Calculated properties

V_O with added N near the a-ZrO2/a-Al2O3 interface (in the amorphous Al2O3, 0.1 Å away from interface 1) was studied in HISS (remark: one site in one model; a metastable level in HSE06; the defect moves or rebonds away from this site; includes a wider rearrangement of the stack; an unsure charge correction; its depth differs with its charge; the same calculation in HSE06 missed its lab check), where its transition level above valence band of amorphous ZrO2 (+5/+4) equals 2.61 eV and its transition level above valence band of amorphous ZrO2 (+4/+3) equals 2.65 eV.